DFT results

finite-field PBEsol gives those unreacted O-H bonds that were held in place (4 per cell) around the step Hf-O-H* + SiH(NMe2)3 → Hf-O-SiH(NMe2)2* + HNMe2 (earlier: HfCl4 binds at O-H and loses Cl as HCl, then H2O replaces the grafted group's Cl with OH, releasing HCl (three times)) on α-cristobalite SiO2(101) with 4.9 single silanols per nm² (1.6 nm² cell) (remark: not checked against measurements; the product may have lower forms; each bond is taken as a local mode) a summed IR stretch intensity (after the step, E ⊥ surface) of 31 km/mol.